First-principles data

1. hydrogen interstitial defect in a-In-Zn-O, In/Zn = 1/3: DD-PBE0 + transition-state theory with r²SCAN prefactors (remark: a learned potential made the glass; the activation energy is too high, to judge by measurements) σ$_{Ea}$ of the defect diffusion coefficient over samples, charge +1, 100 to 400 °C 0.20 eV
2. oxygen vacancy in amorphous In–Ga–Zn–O (In:Ga:Zn = 5:1:6): r²SCAN + transition-state theory (remark: a learned potential made the glass; not checked against measurements) σ$_{Ea}$ of the defect diffusion coefficient over samples, charge +2, 100 to 400 °C 0.24 eV
3. interstitial H in amorphous In-Zn oxide (In:Zn = 1:1): r²SCAN + transition-state theory (remark: a learned potential made the glass; the activation energy is too high, to judge by measurements) σ$_{Ea}$ of the defect diffusion coefficient over samples, charge +1, 100 to 400 °C 0.17 eV
4. interstitial H in amorphous In-Ga-Zn oxide (In:Ga:Zn = 2:3:1): DD-PBE0 + transition-state theory with r²SCAN prefactors (remark: a learned potential made the glass; the activation energy is too high, to judge by measurements) σ$_{Ea}$ of the defect diffusion coefficient over samples, charge +1, 100 to 400 °C 0.13 eV
5. oxygen vacancy in amorphous In–Ga–Zn–O (In:Ga:Zn = 4:2:3): HSE06 + transition-state theory with r²SCAN prefactors (remark: a learned potential made the glass; not checked against measurements) σ$_{Ea}$ of the defect diffusion coefficient over samples, charge +2, 100 to 400 °C 0.22 eV
6. H_i in a melt-quenched a-InGaZnO$_{4}$ model, dT/dt = -3 K/ps during the quench: HISS + transition-state theory with r²SCAN prefactors (remark: a learned potential made the glass; the activation energy is too high, to judge by measurements) σ$_{Ea}$ of the defect diffusion coefficient over samples, charge +1, 100 to 400 °C 0.26 eV
7. O-site vacancy in 1:2 In:Zn amorphous oxide (cation atomic ratio): HISS + transition-state theory with r²SCAN prefactors (remark: a learned potential made the glass; not checked against measurements) σ$_{Ea}$ of the defect diffusion coefficient over samples, charge +2, 100 to 400 °C 0.18 eV
8. H_i defect in amorphous In-Ga-Zn oxide, cation ratio In:Ga:Zn = 1:3:2: HSE06 (relaxed in HSE06) + transition-state theory with r²SCAN prefactors (remark: a learned potential made the glass; the activation energy is too high, to judge by measurements) σ$_{Ea}$ of the defect diffusion coefficient over samples, charge +1, 100 to 400 °C 0.21 eV